First-principles data

When CoAuSe2 (R-3m) is calculated with r2SCAN, the colour CIELAB (L*) is 73, the colour CIELAB (a*) is -3, the colour CIELAB (b*) is 9 and the colour CIELAB (C*) is 9. When Mg8Pd2In3 (Cmmm) is calculated with r2SCAN, the colour CIELAB (L*) is 89, the colour CIELAB (a*) is 0.00, the colour CIELAB (b*) is 3 and the colour CIELAB (C*) is 3. When MgZr2Ni2 (P4/mbm) is calculated with r2SCAN, the colour CIELAB (L*) is 77, the colour CIELAB (a*) is 5, the colour CIELAB (b*) is -2 and the colour CIELAB (C*) is 5. We ran r2SCAN on Hf5Ir3 (P63/mcm) and found that its colour CIELAB (L*) is 78, its colour CIELAB (a*) is 4, its colour CIELAB (b*) is 1 and its colour CIELAB (C*) is 4. We ran r2SCAN on Zr3IrC (Cmcm) and found that its colour CIELAB (L*) is 77, its colour CIELAB (a*) is -1, its colour CIELAB (b*) is 6 and its colour CIELAB (C*) is 6. When CoRh2Ir (I-4m2) is calculated with r2SCAN, the colour CIELAB (L*) is 90, the colour CIELAB (a*) is -1, the colour CIELAB (b*) is 1 and the colour CIELAB (C*) is 2. When Ti2GaC (R3m) is calculated with r2SCAN, the colour CIELAB (L*) is 74, the colour CIELAB (a*) is 2, the colour CIELAB (b*) is 0.00 and the colour CIELAB (C*) is 2. When BaZnSi (Pmmm) is calculated with r2SCAN, the colour CIELAB (L*) is 66, the colour CIELAB (a*) is 5, the colour CIELAB (b*) is -6 and the colour CIELAB (C*) is 8. We ran r2SCAN on LaRh12B6 (R-3m) and found that its colour CIELAB (L*) is 80, its colour CIELAB (a*) is 1, its colour CIELAB (b*) is 1 and its colour CIELAB (C*) is 1. When Y3Rh2Ir (P4/mmm) is calculated with r2SCAN, the colour CIELAB (L*) is 75, the colour CIELAB (a*) is 6, the colour CIELAB (b*) is 20 and the colour CIELAB (C*) is 21. When Ca2Zn3In5 (Ibam) is calculated with r2SCAN, the colour CIELAB (L*) is 82, the colour CIELAB (a*) is 4, the colour CIELAB (b*) is -5 and the colour CIELAB (C*) is 6. We ran r2SCAN on Sr2MgRh4As3 (P-4m2) and found that its colour CIELAB (L*) is 78, its colour CIELAB (a*) is -2, its colour CIELAB (b*) is 6 and its colour CIELAB (C*) is 7. We ran r2SCAN on Sc3Bi (I4/mmm) and found that its colour CIELAB (L*) is 75, its colour CIELAB (a*) is -3, its colour CIELAB (b*) is 6 and its colour CIELAB (C*) is 7. We ran r2SCAN on Nb12WSn3 (Pmmm) and found that its colour CIELAB (L*) is 81, its colour CIELAB (a*) is 2, its colour CIELAB (b*) is 4 and its colour CIELAB (C*) is 4. We ran r2SCAN on Ca2RhIr3Sn4 (P-4m2) and found that its colour CIELAB (L*) is 80, its colour CIELAB (a*) is 1, its colour CIELAB (b*) is 7 and its colour CIELAB (C*) is 8. When HfNbIr2 (P4/mmm) is calculated with r2SCAN, the colour CIELAB (L*) is 77, the colour CIELAB (a*) is -2, the colour CIELAB (b*) is -4 and the colour CIELAB (C*) is 5. When CaMn2Si2C (P4/mmm) is calculated with r2SCAN, the colour CIELAB (L*) is 77, the colour CIELAB (a*) is 2, the colour CIELAB (b*) is 6 and the colour CIELAB (C*) is 6. We ran r2SCAN on Pt2HfGe (Cmcm) and found that its colour CIELAB (L*) is 76, its colour CIELAB (a*) is -2, its colour CIELAB (b*) is 0.00 and its colour CIELAB (C*) is 2. When Ti4SnC2Te (P-6m2) is calculated with r2SCAN, the colour CIELAB (L*) is 73, the colour CIELAB (a*) is -1, the colour CIELAB (b*) is 2 and the colour CIELAB (C*) is 2. We ran r2SCAN on BaSrAl2Si2 (P-3m1) and found that its colour CIELAB (L*) is 67, its colour CIELAB (a*) is -2, its colour CIELAB (b*) is -4 and its colour CIELAB (C*) is 5. We ran r2SCAN on RhAsO4 (Cmmm) and found that its colour CIELAB (L*) is 57, its colour CIELAB (a*) is -4, its colour CIELAB (b*) is 1 and its colour CIELAB (C*) is 4. We ran r2SCAN on Sc2Rh5Ge (Pbam) and found that its colour CIELAB (L*) is 78, its colour CIELAB (a*) is -1, its colour CIELAB (b*) is -2 and its colour CIELAB (C*) is 2. When Cu5Au6Zn (Immm) is calculated with r2SCAN, the colour CIELAB (L*) is 85, the colour CIELAB (a*) is 4, the colour CIELAB (b*) is 15 and the colour CIELAB (C*) is 16. We ran r2SCAN on Ca3Mg2Ga (Cmmm) and found that its colour CIELAB (L*) is 81, its colour CIELAB (a*) is -1, its colour CIELAB (b*) is 1 and its colour CIELAB (C*) is 1.